Calculated properties

monoclinic ZrTe3 (space group P21/m, monoclinic) by r2SCAN+D3(BJ) → electronic DOS in a window of about ±0.2 eV centered on the Fermi energy 0.289 states/eV per atom
orthorhombic CoZrH3 (space group Cmcm, orthorhombic), under biaxial strain of +1.5% in the (001) plane by GGA-PBEsol → electronic DOS in a window of about ±0.2 eV centered on the Fermi energy 0.480 states/eV per atom, spin polarization near the Fermi level 2.80 %, largest on-site spin moment 0.334 Bohr magnetons